DFT results

formula	symmetry	theory	electron-phonon coupling constant λ
SrBa	Pm-3m	linear response in PBEsol	0.20
Au4LuSr	P4/mmm	linear response in PBEsol	0.25
Sn4LiSe8	F-43m	linear response in r2SCAN	0.46
RuHfSb	F-43m	linear response in PBEsol	0.60